Calculated properties

A defect pair of a Zr-on-Si substitution and an As-on-Si substitution in alpha-quartz SiO$_2$ (charge +1, atom: O with 1 As at 1.66 Å and 1 Zr at 2.02 Å, 1.7 Å from the defect) was studied in HSE06 ΔSCF on r2SCAN geometries (remark: such values missed their lab check), where its core-level O 1s binding-energy shift (relative to the perfect crystal) equals 1.28 eV. Within r2SCAN (VASP), O interstitial at the (111) intrinsic stacking fault in Ru (#225) (referenced to its energetically preferred bulk position) (remark: not checked against measurements) is found to have a site energy (1.8 Å from the fault's middle, beside 4 Ru) of 0.944 eV, a site energy (2.4 Å from the fault's middle, beside 6 Ru) of 0.886 eV, a site energy (2.7 Å from the fault's middle, beside 4 Ru) of 0.438 eV, a site energy (4.8 Å from the fault's middle, beside 4 Ru) of 0.171 eV and a site energy (10.4 Å from the fault's middle, beside 4 Ru) of 0.215 eV. gaseous YCl3(NCMe) (name: (acetonitrile)trichloroyttrium) was studied in B2GP-PLYP-D3(BJ)//ωB97X-D3(BJ) (remark: not checked against measurements), where its vertical ionization energy equals 10.41 eV, its adiabatic ionization energy equals 9.62 eV, its vertical electron affinity equals 0.27 eV, its adiabatic electron affinity equals 1.28 eV and its anion vertical detachment energy equals 2.74 eV. Within binary-encounter-Bethe (BEB) theory on Hartree-Fock orbitals with an ωB97M-V threshold, gaseous Fe(CO)(NO)2 (name: carbonyldinitrosyliron) (remark: not checked against measurements; its ionization threshold is unsure; Hartree-Fock's electronic state may differ from DFT's; spin-contaminated) is found to have a total electron-impact ionization cross section at 70 eV of 9.95 Å², a total electron-impact ionization cross section at 100 eV of 10.5 Å², a total electron-impact ionization cross section at 200 eV of 9.39 Å², a total electron-impact ionization cross section at 500 eV of 6.14 Å² and a total electron-impact ionization cross section at 1000 eV of 3.90 Å².